## BaLaAg2 [Pmn21]
r2SCAN results
zz component of the Ba electric-field-gradient tensor in its principal axis system: -7.03 ×10²¹ V/m²
EFG asymmetry parameter η at the Ba site: 0.78
Ba quadrupolar coupling magnitude: 40.1 MHz
highest zero-field quadrupole resonance frequency of the Ba nuclei: 22.0 MHz
zz component of the La electric-field-gradient tensor in its principal axis system: 9.17 ×10²¹ V/m²
EFG asymmetry parameter η at the La site: 0.04

## Ca2NiIrN2 [Pmmm]
r2SCAN results
total magnetic moment per atom: 0.00 μ_B/atom

## Rb2SrCl4 [Pbam]
r²SCAN+rVV10 results
shortest Sr–Cl distance: 2.84 angstrom
shortest Rb–Cl distance: 3.22 angstrom

## Pd7ZnSb2 [I4/mmm]
r2SCAN results
bulk modulus B: 144 GPa

## C8H10Br3NO8Pb [P-1]
r²SCAN+rVV10 results
shortest Pb–O distance: 2.35 angstrom

## Sr2ScGaS5 [Cmc21]
r²SCAN shifted to the HSE06 gap results
refractive index in the long-wavelength limit: 2.31
electronic dielectric constant: 5.33
optical constant n at 589 nm: 2.42
double refraction at long wavelengths: 0.049
optical anisotropy Δn (589 nm): 0.066
Abbe's number: 15

## ScRhIr6 [Fm-3m]
r2SCAN results
mean net atomic charge of Sc from Bader analysis: 1.63 e
mean net atomic charge of Rh from Bader analysis: 0.15 e
mean net atomic charge of Ir from Bader analysis: -0.30 e

## ThRhP [P63/mmc]
r2SCAN results
ΔE_f: -1.45 eV/atom

## LiEu2H4 [I4/mmm]
r2SCAN results
europium 5d density of states at the Fermi energy per eV per europium atom: 0.91
europium 4f density of states at the Fermi energy per eV per europium atom: 0.63
hydrogen 1s density of states at the Fermi energy per eV per hydrogen atom: 0.042

## InGaThCl6 [P-31c]
r²SCAN+rVV10 results
shortest Th–Cl distance: 2.69 angstrom
shortest Ga–Cl distance: 2.97 angstrom
shortest In–Cl distance: 3.14 angstrom

## Sr2IrPdN [P4/mmm]
r2SCAN results
hyperbolic window width: 0.00 eV
average imaginary part of the interband relative permittivity (800–2500 nm): 20

## Y2RhZn16 [R3m]
r2SCAN results
NN Zn–Zn separation: 2.52 angstrom
shortest Rh–Zn distance: 2.59 angstrom
shortest Y–Rh distance: 2.99 angstrom
shortest Y–Zn distance: 3.07 angstrom

## FeSnF6·6H2O [R-3]
r²SCAN+U+rVV10 results
absolute energy difference between the majority- and minority-spin VBMs: 1.65 eV

## NaLiTlBr3 [P21/m]
r²SCAN+rVV10 shifted to the HSE06 gap results
refractive index in the long-wavelength limit: 1.87
electronic dielectric constant: 3.50
optical constant n at 589 nm: 1.92
double refraction at long wavelengths: 0.047
optical anisotropy Δn (589 nm): 0.056
Abbe's number: 23

## CrNi15Zn4 [P4/mmm]
r2SCAN results
average atomic basin volume of chromium from Bader analysis: 9.6 Å³
average atomic basin volume of nickel from Bader analysis: 11.2 Å³
average atomic basin volume of zinc from Bader analysis: 10.4 Å³

## Sr2Ag5Ga5 [Pmmm]
r2SCAN results
density of states at the Fermi level: 0.35 per eV per atom